Computed values

We ran DFT (r2SCAN) on CeCdSn2 in P4/mmm, no. 123 and found that its interband ε2 (3 eV) is 12 and its interband ε2 (5 eV) is 7.3.

We ran DFT (r2SCAN) on Cu2Ga3Al in P-4m2, no. 115 and found that its interband ε2 (0.5 eV) is 81, its interband ε2 (0.75 eV) is 34, its interband ε2 (1 eV) is 16, its interband ε2 (1.25 eV) is 12, its interband ε2 (1.5 eV) is 9.9 and its interband ε2 (2 eV) is 14.

We ran DFT (r2SCAN) on Sc6C2NSe3 in C2/m, no. 12 and found that its interband ε2 (0.5 eV) is 0.45, its interband ε2 (0.75 eV) is 0.11, its interband ε2 (1 eV) is 0.03, its interband ε2 (1.25 eV) is 0.01, its interband ε2 (1.5 eV) is 0.08 and its interband ε2 (2 eV) is 6.3.

When Mg2Rh5InSi2 in P4/mbm, no. 127 is calculated with DFT (r2SCAN), the interband ε2 (0.5 eV) is 49, the interband ε2 (0.75 eV) is 43, the interband ε2 (1 eV) is 33, the interband ε2 (1.25 eV) is 25, the interband ε2 (1.5 eV) is 20 and the interband ε2 (2 eV) is 16.

We ran DFT (r2SCAN) on Tl2Pb7 in P-31m and found that its interband ε2 (0.5 eV) is 100, its interband ε2 (0.75 eV) is 45, its interband ε2 (1 eV) is 21, its interband ε2 (1.25 eV) is 19, its interband ε2 (1.5 eV) is 27 and its interband ε2 (2 eV) is 26.

When Ba2Pd7ZnP3 in I-4m2, no. 119 is calculated with DFT (r2SCAN), the interband ε2 (0.5 eV) is 46, the interband ε2 (0.75 eV) is 45, the interband ε2 (1 eV) is 30, the interband ε2 (1.25 eV) is 18, the interband ε2 (1.5 eV) is 14 and the interband ε2 (2 eV) is 15.

We ran DFT (r2SCAN) on RuIrGaAl in Pmmm and found that its interband ε2 (3 eV) is 12 and its interband ε2 (5 eV) is 7.2.

We ran DFT (r2SCAN) on ZrTiAl2 in P4/mmm, no. 123 and found that its interband ε2 (3 eV) is 14 and its interband ε2 (5 eV) is 11.

When Sr3GaAlGe2 in Imm2, no. 44 is calculated with DFT (r2SCAN), the interband ε2 (0.5 eV) is 4.2, the interband ε2 (0.75 eV) is 3.9, the interband ε2 (1 eV) is 9.2, the interband ε2 (1.25 eV) is 10, the interband ε2 (1.5 eV) is 9.2 and the interband ε2 (2 eV) is 14.

We ran DFT (r2SCAN) on BaMgPdGa in R3m, no. 160 and found that its interband ε2 (3 eV) is 6.1 and its interband ε2 (5 eV) is 4.0.

We ran DFT (r2SCAN) on Mg2Ni2In in C2/c, no. 15 and found that its interband ε2 (0.5 eV) is 94, its interband ε2 (0.75 eV) is 60, its interband ε2 (1 eV) is 37, its interband ε2 (1.25 eV) is 31, its interband ε2 (1.5 eV) is 25 and its interband ε2 (2 eV) is 19.

We ran DFT (r2SCAN) on Y4Rh3Pd in P4/mmm, no. 123 and found that its interband ε2 (0.5 eV) is 71, its interband ε2 (0.75 eV) is 41, its interband ε2 (1 eV) is 28, its interband ε2 (1.25 eV) is 21, its interband ε2 (1.5 eV) is 15 and its interband ε2 (2 eV) is 8.8.

When Sc3Pd2Ga4 in C2/m, no. 12 is calculated with DFT (r2SCAN), the interband ε2 (0.5 eV) is 43, the interband ε2 (0.75 eV) is 43, the interband ε2 (1 eV) is 49, the interband ε2 (1.25 eV) is 28, the interband ε2 (1.5 eV) is 23 and the interband ε2 (2 eV) is 16.

When La2ScPd2 in P4/mbm is calculated with DFT (r2SCAN), the interband ε2 (3 eV) is 10 and the interband ε2 (5 eV) is 5.6.

We ran DFT (r2SCAN) on HfZrRh4Zn2 in P4/mmm, no. 123 and found that its interband ε2 (3 eV) is 14 and its interband ε2 (5 eV) is 14.

When Mn3Sn2Ge in P6/mmm, no. 191 is calculated with DFT (r2SCAN), the interband ε2 (0.5 eV) is 23, the interband ε2 (0.75 eV) is 29, the interband ε2 (1 eV) is 24, the interband ε2 (1.25 eV) is 23, the interband ε2 (1.5 eV) is 22 and the interband ε2 (2 eV) is 21.

When Y2CuZn7 in P-4m2, no. 115 is calculated with DFT (r2SCAN), the interband ε2 (3 eV) is 8.5 and the interband ε2 (5 eV) is 7.8.

When VW7 in R-3m, no. 166 is calculated with DFT (r2SCAN), the interband ε2 (0.5 eV) is 20, the interband ε2 (0.75 eV) is 25, the interband ε2 (1 eV) is 30, the interband ε2 (1.25 eV) is 31, the interband ε2 (1.5 eV) is 30 and the interband ε2 (2 eV) is 25.

When Pd4AgAu5 in P4/mmm, no. 123 is calculated with DFT (r2SCAN), the interband ε2 (0.5 eV) is 22, the interband ε2 (0.75 eV) is 32, the interband ε2 (1 eV) is 39, the interband ε2 (1.25 eV) is 34, the interband ε2 (1.5 eV) is 23 and the interband ε2 (2 eV) is 15.

When Mg3PtSn in C2/m, no. 12 is calculated with DFT (r2SCAN), the interband ε2 (3 eV) is 13 and the interband ε2 (5 eV) is 4.3.

We ran DFT (r2SCAN) on AuTa2S4 in Imm2, no. 44 and found that its interband ε2 (0.5 eV) is 0.69, its interband ε2 (0.75 eV) is 0.13, its interband ε2 (1 eV) is 0.04, its interband ε2 (1.25 eV) is 0.08, its interband ε2 (1.5 eV) is 0.11 and its interband ε2 (2 eV) is 6.1.

We ran DFT (r2SCAN) on Co5PdPt2 in I4/mmm, no. 139 and found that its interband ε2 (0.5 eV) is 72, its interband ε2 (0.75 eV) is 54, its interband ε2 (1 eV) is 37, its interband ε2 (1.25 eV) is 28, its interband ε2 (1.5 eV) is 29 and its interband ε2 (2 eV) is 27.

We ran DFT (r2SCAN) on Mg4Ag2Ga3 in C2/m, no. 12 and found that its interband ε2 (0.5 eV) is 146, its interband ε2 (0.75 eV) is 84, its interband ε2 (1 eV) is 56, its interband ε2 (1.25 eV) is 41, its interband ε2 (1.5 eV) is 33 and its interband ε2 (2 eV) is 29.

When ZnAl5 in P4/mmm, no. 123 is calculated with DFT (r2SCAN), the interband ε2 (0.5 eV) is 161, the interband ε2 (0.75 eV) is 73, the interband ε2 (1 eV) is 41, the interband ε2 (1.25 eV) is 23, the interband ε2 (1.5 eV) is 17 and the interband ε2 (2 eV) is 42.

When Sc4PtSnO in Cmcm, no. 63 is calculated with DFT (r2SCAN), the interband ε2 (3 eV) is 11 and the interband ε2 (5 eV) is 8.5.

When YbNiGe in Pnma, no. 62 is calculated with DFT (r2SCAN), the interband ε2 (0.5 eV) is 69, the interband ε2 (0.75 eV) is 47, the interband ε2 (1 eV) is 29, the interband ε2 (1.25 eV) is 19, the interband ε2 (1.5 eV) is 15 and the interband ε2 (2 eV) is 16.

We ran DFT (r2SCAN) on LaAgSi in Immm, no. 71 and found that its interband ε2 (3 eV) is 8.6 and its interband ε2 (5 eV) is 7.0.

When La2Rh3PtSn4 in P-4m2 is calculated with DFT (r2SCAN), the interband ε2 (0.5 eV) is 79, the interband ε2 (0.75 eV) is 44, the interband ε2 (1 eV) is 27, the interband ε2 (1.25 eV) is 18, the interband ε2 (1.5 eV) is 11 and the interband ε2 (2 eV) is 12.

We ran DFT (r2SCAN) on PtAgBi in F-43m, no. 216 and found that its interband ε2 (0.5 eV) is 14, its interband ε2 (0.75 eV) is 17, its interband ε2 (1 eV) is 32, its interband ε2 (1.25 eV) is 27, its interband ε2 (1.5 eV) is 15 and its interband ε2 (2 eV) is 9.0.

We ran DFT (r2SCAN) on Ti2CBi in R-3m, no. 166 and found that its interband ε2 (0.5 eV) is 67, its interband ε2 (0.75 eV) is 41, its interband ε2 (1 eV) is 28, its interband ε2 (1.25 eV) is 21, its interband ε2 (1.5 eV) is 22 and its interband ε2 (2 eV) is 20.

We ran DFT (r2SCAN) on Ni7GaAs2 in I4/mmm, no. 139 and found that its interband ε2 (0.5 eV) is 56, its interband ε2 (0.75 eV) is 46, its interband ε2 (1 eV) is 63, its interband ε2 (1.25 eV) is 42, its interband ε2 (1.5 eV) is 30 and its interband ε2 (2 eV) is 18.

We ran DFT (r2SCAN) on LaIrCN in P4/nmm, no. 129 and found that its interband ε2 (0.5 eV) is 4.6, its interband ε2 (0.75 eV) is 4.9, its interband ε2 (1 eV) is 5.5, its interband ε2 (1.25 eV) is 4.7, its interband ε2 (1.5 eV) is 4.3 and its interband ε2 (2 eV) is 4.4.